crystal	case	method	remark	quadrupole coupling C_Q of ⁷¹Ga [MHz]
amorphous InGaZnO4	Ga atom (bonded to 4 O; 3.76 Å from the defect) at an O vacancy (charge 0; the missing O was bonded to 2 In and 1 Ga; nearest metals In at 1.9 Å, In at 1.9 Å, Ga at 3.0 Å, In at 3.1 Å and Ga at 3.5 Å)	LAK on r2SCAN geometries	such values missed their lab check; a learned potential made the glass; the sign means little, as η is near 1	-23.8